First-principles data

Crystal & Symmetry & Case & Method & Remark & Result \\
\hline
TiN(111) terminated by a full O overlayer where the next N plane would sit, with one H per three O & - & reaction O-[C5H13O2Si]* + MoCl5 → O-MoCl4* + [C5H13O2Si]Cl at a full inhibitor layer of trimethoxy(propyl)silane (bound by Si(nPr)(OMe)3 + H* → SiC5H13O2* + CH4O; 1.8 per nm²), 1.62 nm² cell & optB88-vdW//r2SCAN+rVV10 & not checked against measurements; the adsorbed precursor is ionized, so this holds only at about one per cell & activation energy E$_{a}$ referenced to the adsorbed state 2.30 eV \\
O vacancy near the interface of orthorhombic Hf$_{0.5}$Zr$_{0.5}$O$_{2}$(100) on amorphous SiO$_{2}$ & - & 5.8 Å into the amorphous SiO2 from interface 2, at a site bonded to 2 Si & r2SCAN meta-GGA & one site in one model; a metastable level in HSE06; the same calculation in HSE06 missed its lab check & Fermi energy, from the orthorhombic Hf$_{0.5}$Zr$_{0.5}$O$_{2}$ VBM, at which charge states +2 and +1 are equally stable 0.42 eV; Fermi energy, from the orthorhombic Hf$_{0.5}$Zr$_{0.5}$O$_{2}$ VBM, at which charge states +1 and 0 are equally stable 0.21 eV \\
wurtzite AlN with zirconium substituted on 6.25% of cation sites and a compensating cation-vacancy concentration of 2.08% of cation sites & - & stress-free, one quasi-random Al44Zr3N48 cell & DFT-LDA & - & static dielectric tensor component ε$_{11}$ = ε$_{22}$ at constant strain (3 ∥ c) 8.69; c-axis static dielectric constant, strain-clamped 12.25 \\
ferroelectric orthorhombic HfO$_{2}$ & - & O vacancy defect, on the O site with 4 Hf neighbours at a mean 2.18 Å, net spin 0 μB at charge 0 and 1 μB at charge -1 & HISS & from an extrapolated curve; such barriers missed their lab check, and real ones can be far lower & electron capture barrier E$_{b}$ (classical, CCD, initial charge state q = 0) 0.00 eV \\
the product complex of the gas-phase ligand exchange Co(CH2CHCH2)(CO)3 + SiH2Cl2 → CoCl(CO)3 + SiH2ClCH2CHCH2 & - & singlet & ωB97X-D3(BJ) & - & Co–C separation for the bond that undergoes scission in the reaction 2.09 angstrom; Mayer bond order of the Co–C bond broken in the reaction 1.15; Si–Cl separation for the bond that undergoes scission in the reaction 3.76 angstrom; Mayer bond order of the Si–Cl bond broken in the reaction 0.00; d(Co–Cl) for the bond formed by the reaction 2.26 angstrom; MBO of the Co–Cl bond that forms in the reaction 0.89 \\
RuAl intermetallic & #221 & C bound to the Al vacancy, C next to 4 Ru and 1 Al, including the vacancy's formation, C taken from diamond, removed Al referred to the pure element & PBEsol on rescaled r2SCAN geometries & not checked against measurements & dissolution energy neglecting zero-point vibrations 3.85 eV \\
rutile TiO$_{2}$ & #136 & Mo interstitial & r2SCAN with HSE06 band edges & a lower state may be missing; the guest may have taken a host atom's site; an unsure finite-size correction & zero-phonon line (ZPL) for hole capture at q = +5 2.37 eV; relaxation energy for hole capture in charge state +5 0.80 eV; average phonon energy for hole capture in charge state +5 69 meV; classical hole capture barrier (q = +5) 0.76 eV; emission FWHM at 300 K for hole capture in charge state +5 0.59 eV \\
CH$_{3}$C(CH$_{2}$)CH$_{3}$ on the Al/Sc-terminated (111) surface of Al$_{3}$Sc & - & - & rev-vdW-DF2 & - & longest intra-adsorbate C-C bond length 1.50 angstrom \\
polar orthorhombic (Pca21) Hf0.5Zr0.5O2 with Ca on 6.25% of the cation sites and compensating vacancies on 3.12% of the O sites & - & stress-free, one quasi-random Hf15Zr15Ca2O62 cell & r2SCAN+rVV10 & - & effective number of nearest neighbors of Ca 5.9; average length of bonds to Ca 2.309 angstrom; effective number of nearest neighbors of Hf 6.6; average length of bonds to Hf 2.125 angstrom; effective number of nearest neighbors of Zr 6.5; average length of bonds to Zr 2.139 angstrom \\
Al/Ni-terminated NiAl(110) with one Ni atom 0.2 Å below the surface replaced by Ti & - & - & rev-vdW-DF2 & - & height of Ti relative to the top atomic plane of the clean surface 0.25 angstrom; off-site relaxation distance of titanium 0.45 angstrom; shortest Ti–Al distance 2.63 angstrom; shortest Ti–Ni distance 2.84 angstrom; Bader charge of the titanium atom 0.79 e; greatest distance moved by a host atom 0.16 angstrom \\
sinoite (Si$_{2}$ON$_{2}$) & - & Pd incorporated on the Si sublattice & G₀W₀@r2SCAN + r2SCAN relaxation energies & less sure for a partly filled d or f shell; a charge may not be stable; the carriers may be the host's own; the host's gap may be too narrow; a doubtful quasiparticle; not converged with the cell's size; not checked against measurements & (2+/+) charge transition level above the VBM 0.14 eV \\
gaseous P(vinyl)2 & - & name: divinylphosphorus & r2SCAN-D4//ωB97X-D3(BJ) & not checked against measurements & vertical ionisation energy (VIE) 7.62 eV; adiabatic ionization energy (AIE) 7.59 eV; VEA 1.18 eV; EA (adiabatic) 1.32 eV; VDE of the anion 1.34 eV \\
MoCl$_{5}$ on the (101) face of low-cristobalite SiO$_{2}$ bearing 4.9 single silanol groups per nm² & - & coverage 0.61 per nm², intact & HSE06-D3//r2SCAN+rVV10 & the same calculation in r2SCAN+rVV10 missed its lab check & ΔE$_{ads}$ (negative means binding) -1.04 eV \\
wurtzite ZnO with 25% Cd on the cation sublattice & - & (0001) film at -1% biaxial strain, one quasi-random Zn36Cd12O48 cell & r2SCAN meta-GGA & not checked against measurements & electromechanical coupling coefficient k_t² 7.7 % \\
polar Pca2₁ phase of Hf$_{0.5}$Zr$_{0.5}$O$_{2}$ with 3.12 cat.% Cd and compensating vacancies on 1.56% of O sites & - & stress-free, one quasi-random Zr16Hf15CdO63 cell, uniform polarization reversal through the tetragonal structure & DFT (PBEsol) & the same calculation in r2SCAN+rVV10 missed its lab check; real films switch at far lower fields & E$_{c}$ (intrinsic, max. path slope, forward) 10.9 MV/cm; intrinsic coercive field from the maximum slope of the switching path, backward 9.7 MV/cm \\
hydroxylated ($\bar{1}$11) face of monoclinic-phase ZrO$_{2}$ bearing 4.5 bridging OH groups per square nanometer & - & N atom (in C4H12NSi; bonded to 2 C and Si, and to Zr of the surface) of the adsorbed product of the step O-H* + SiH2(NEt2)2 → O-SiH2(NEt2)* + HNEt2, coverage 0.75 per nm² & PBEsol ΔSCF on r2SCAN+rVV10 geometries & not checked against measurements; the product may have lower forms & core-level N 1s binding-energy shift (relative to N bonded to 2 C and Si in gaseous SiH2(NEt2)2) -0.02 eV \\
fluorinated bixbyite In2O3(111), with 3.4 bridging F per nm² & - & etch step *InF2 + *O + HF(g) + HF(g) → *InF2-F + *O-H + HF(g) (HF splitting its H-F bond over InF2 and O, with a second HF as the proton's relay), 1.78 nm² cell & RPBE//r2SCAN+rVV10 & not checked against measurements; no saddle was found; the barrier from the intact adsorbed state is unknown & effective barrier (largest energy rise from an earlier to a later state along the pathway, including desorption) 0.46 eV \\
amorphous indium zinc oxide with an atomic In:Zn ratio of 5:1 & - & H atom (of a hydroxyl; nearest O at 1.001 and 1.68 Å; its O has In at 2.14 Å (which has 5 O), In at 2.22 Å (6 O), In at 2.33 Å (5 O)) at interstitial H (charge +1; as a hydroxyl; nearest metals In at 2.5 Å, In at 2.6 Å, In at 2.7 Å, In at 2.9 Å and In at 3.0 Å) & HSE06 on r2SCAN geometries & such values missed their lab check, which had only other elements; a learned potential made the glass & C_Q(²H) 0.190 MHz; electric-field-gradient (EFG) asymmetry η 0.02 \\
amorphous In-Ga-Zn oxide (In:Ga:Zn = 1:1:2) & - & In atom (neighbours O at 2.08, 2.09, 2.15 and 2.17 Å; nearest metal Zn at 3.35 Å; 2.25 Å from the defect) at an O vacancy (charge +1; the missing O was bonded to 2 In and 2 Zn; nearest metals Zn at 1.7 Å, In at 2.3 Å, In at 2.8 Å, Zn at 3.1 Å and Ga at 3.1 Å) & HSE06 on r2SCAN geometries & not checked against measurements; a learned potential made the glass; it may ionize in a larger cell; this method's Ga and In couplings were 30 to 70% too small in two measured radicals; the isotropic part lacks core polarization; this form is never the stable one in HSE06 & isotropic ¹¹⁵In HFCC 107 MHz; principal value of A(¹¹⁵In) with the smallest magnitude 105 MHz; intermediate-magnitude principal value of the ¹¹⁵In hyperfine tensor 106 MHz; principal ¹¹⁵In hyperfine coupling constant of greatest magnitude 111 MHz \\
bulk MgF2 & P42/mnm & etch reaction MgF2(s) + HCOOH(g) → MgF(HCOO)(g) + HF(g) & r2SCAN+rVV10 & - & overall reaction energy per atom removed 3.92 eV \\
Os2Al3 & I4/mmm & averaged over orientations, single crystal with fully diffuse surfaces & r2SCAN + a Boltzmann size-effect model & not checked against measurements; its bulk resistivity comes from a calculation that missed its lab check & line resistivity at 295 K (5 nm CD, aspect ratio 1) 67.4 μΩ cm; line resistivity at 295 K (10 nm CD, aspect ratio 1) 43.7 μΩ cm; line resistivity at 295 K (20 nm CD, aspect ratio 1) 31.7 μΩ cm; line resistivity at 295 K (50 nm CD, aspect ratio 1) 24.7 μΩ cm \\
reaction CCHCHCHCC* + O* → CCCHCHCC* + OH* on the Mo(321) surface & - & - & rev-vdW-DF2 & - & breaking C-H bond distance at the TS 1.60 angstrom; forming H-O bond distance at the TS 1.14 angstrom; ν$_{imag}$ of the transition state (magnitude, slab frozen) 1029 cm⁻¹; net atomic Bader charges summed over the adsorbate in the transition state -3.52 e; ZPE correction to E$_{a}$,fwd -0.15 eV \\
the reaction CH3NCH2* + O* → CH3NCH* + OH* on Cu(111) & - & - & optB88-vdW//rev-vdW-DF2 & not checked against measurements & reaction energy at infinite separation of the adsorbed species -0.12 eV \\
clean W(110) & - & reaction CHO2* → H* + CO2 at a full inhibitor layer of HCOOH (bound by HCOOH → CHO2* + ½ H2; 7.4 per nm²), 1.48 nm² cell & transition-state theory on optB88-vdW//r2SCAN+rVV10 & r2SCAN+rVV10 missed its lab check on layers' densities and losses; a higher saddle may lie on the way; the loss may only thin the layer & log10 of the site-normalised net rate (s⁻¹) at 150 °C, parallel reactions not considered -4.0; log10 of the site-normalised net rate (s⁻¹) at 250 °C, parallel reactions not considered -0.6; log10 of the site-normalised net rate (s⁻¹) at 350 °C, parallel reactions not considered 1.8; log10 of the site-normalised net rate (s⁻¹) at 450 °C, parallel reactions not considered 3.4 \\